{"compound": "clean Si(100)-p(2×2) with buckled dimers vs. amorphous HfO₂ with 6.7 OH/nm²", "system": "initial uptake of BCl3 with no inhibitor, precursor partial pressure 10 Pa", "method": "transition-state theory on optB88-vdW//r²SCAN+rVV10 (no better than guessing on published processes)", "remark": "r2SCAN+rVV10 missed its lab check on sticking probabilities; first steps on ideal surfaces, not a film's selectivity; one patch of a glass that a learned potential made; this approach missed its lab check on selectivity; uptake on HfO2 may be too high; uptake on bare Si may be too high", "common logarithm of the uptake rate on bare Si normalized to that on HfO₂ at 400 °C": -0.2}